Simulation summary

When substitutional Sn on the Ga site in gallium(III) arsenide (Δμi = 0 for all elements, relative to the elemental phases) is calculated with r2SCAN with HSE06 band edges (remark: not checked against measurements), the formation energy (EF = Eg/2) is 1.03 eV and the most stable charge state with the Fermi level at midgap is 1 e.
We ran r2SCAN with HSE06 band edges on the F interstitial in low quartz (silicon dioxide) (Δμi = 0 for all elements, relative to the elemental phases) (remark: a lower state may be missing; not checked against measurements) and found that its formation energy (EF = Eg/2) is -1.03 eV and its most stable charge state with the Fermi level at midgap is -1 e.
We ran r2SCAN with HSE06 band edges on substitutional Li on the Ta site in B-tantalum(V) oxide (Δμi = 0 for all elements, relative to the elemental phases) (remark: not checked against measurements) and found that its formation energy (EF = Eg/2) is 8.27 eV and its most stable charge state with the Fermi level at midgap is -4 e.
We ran DFT-HSE06 on substitutional Na on the Ti site in tetragonal lead titanium oxide (P4mm) (Δμi = 0 for all elements, relative to the elemental phases) (remark: a hybrid suits this metal reservoir poorly; not checked against measurements) and found that its formation energy (EF = Eg/2) is 5.80 eV, its most stable charge state with the Fermi level at midgap is -3 e, its formation energy in the -1 charge state with the Fermi level at the valence band maximum is 9.79 eV and its formation energy in the -3 charge state with the Fermi level at the valence band maximum is 10.52 eV.
When substitutional Ga on the Sc site in ordered Sc0.125Al0.875N (Cm) (atomically ordered alloy, each species in equilibrium with its pure elemental phase) is calculated with DFT-HSE06 (remark: a hybrid suits this metal reservoir poorly; not checked against measurements), the formation energy (EF = Eg/2) is 1.75 eV, the most stable charge state with the Fermi level at midgap is 0.00 e and the formation energy in the 0 charge state with the Fermi level at the valence band maximum is 1.75 eV.
When substitutional O on the N site in anosovite-type tritantalum pentanitride (occupying 8f with 3 Ta neighbours averaging 2.01 Å, pure elements as chemical-potential references) is calculated with DFT-HSE06 (remark: not checked against measurements), the formation energy (EF = Eg/2) is -3.57 eV, the most stable charge state with the Fermi level at midgap is 1 e and the formation energy in the +1 charge state with the Fermi level at the valence band maximum is -4.71 eV.
We ran DFT-HSE06 on substitutional Se on the N site in β-trisilicon tetranitride (P6_3/m) (2c Wyckoff site, 3 Si neighbors at an average of 1.73 Å, chemical potentials referenced to the elemental phases (Δμi = 0)) (remark: not checked against measurements) and found that its formation energy (EF = Eg/2) is 5.80 eV, its most stable charge state with the Fermi level at midgap is 1 e, its formation energy in the +2 charge state with the Fermi level at the valence band maximum is 2.58 eV, its formation energy in the +1 charge state with the Fermi level at the valence band maximum is 2.91 eV and its formation energy in the -1 charge state with the Fermi level at the valence band maximum is 10.38 eV.
When the Li interstitial in sinoite (disilicon dinitride oxide) (Δμi = 0 for all elements, relative to the elemental phases) is calculated with rev-vdW-DF2 with HSE06 band edges (remark: a lower state may be missing; not checked against measurements), the formation energy (EF = Eg/2) is -0.85 eV and the most stable charge state with the Fermi level at midgap is 1 e.
We ran rev-vdW-DF2 with HSE06 band edges on Cl on N's site in BN (F-43m) (with the pure elements as reservoirs) (remark: not converged with the cell's size; an unsure finite-size correction; not checked against measurements) and found that its formation energy (EF = Eg/2) is 9.14 eV and its most stable charge state with the Fermi level at midgap is 2 e.
We ran r2SCAN with HSE06 band edges on substitutional Nb on the Zn site in IGZO (R3m) (Δμi = 0 for all elements, relative to the elemental phases) (remark: an unsure finite-size correction; not checked against measurements) and found that its formation energy (EF = Eg/2) is -5.26 eV and its most stable charge state with the Fermi level at midgap is 3 e.
When the O interstitial in indium(III) nitride (Δμi = 0 for all elements, relative to the elemental phases) is calculated with rev-vdW-DF2 with HSE06 band edges (remark: an unsure finite-size correction; a lower state may be missing; not checked against measurements), the formation energy (EF = Eg/2) is 0.30 eV and the most stable charge state with the Fermi level at midgap is 1 e.
We ran rev-vdW-DF2 with HSE06 band edges on the O interstitial in cubic cadmium(II) sulfide (F-43m) (Δμi = 0 for all elements, relative to the elemental phases) (remark: a lower state may be missing; not checked against measurements) and found that its formation energy (EF = Eg/2) is 0.07 eV and its most stable charge state with the Fermi level at midgap is 0.00 e.
When substitutional Y on the As site in alpha-arsenic(III) telluride (Wyckoff letter i, multiplicity 4, first shell of 3 Te, mean neighbour distance 2.67 Å, atoms exchanged with the pure elements) is calculated with rev-vdW-DF2 with HSE06 band edges (remark: a lower state may be missing; not checked against measurements), the formation energy (EF = Eg/2) is -3.12 eV and the most stable charge state with the Fermi level at midgap is 0.00 e.
When substitutional In on the Zn site in inverse spinel dizinc stannate (P4_122) (Wyckoff 4a site with 6 O neighbours, mean distance 2.13 Å, chemical potentials set to the elemental phases) is calculated with rev-vdW-DF2 with HSE06 band edges (remark: not checked against measurements), the formation energy (EF = Eg/2) is -0.80 eV and the most stable charge state with the Fermi level at midgap is 1 e.
When substitutional Ge on the Sb site in aluminium antimonide (Δμi = 0 for all elements, relative to the elemental phases) is calculated with rev-vdW-DF2 with HSE06 band edges (remark: not checked against measurements), the formation energy (EF = Eg/2) is 0.31 eV and the most stable charge state with the Fermi level at midgap is -1 e.
We ran r2SCAN+rVV10 with HSE06 band edges on substitutional B on the As site in indium(III) arsenide (Δμi = 0 for all elements, relative to the elemental phases) (remark: not checked against measurements) and found that its formation energy (EF = Eg/2) is 3.56 eV and its most stable charge state with the Fermi level at midgap is -1 e.